First-principles data

scalar-relativistic r2SCAN predicts that an isolated system of one neutral chromium atom and one neutral gold atom (lowest of the calculated electronic states) has an E(HOMO) at a distance of 0.3 Å of -4.99 eV, an E(HOMO) at a distance of 0.35 Å of -5.68 eV, an E(HOMO) at a distance of 0.4 Å of -3.93 eV, an E(HOMO) at a distance of 0.45 Å of -4.03 eV, an E(HOMO) at a distance of 0.5 Å of -3.86 eV and an E(HOMO) at a distance of 0.6 Å of -4.10 eV.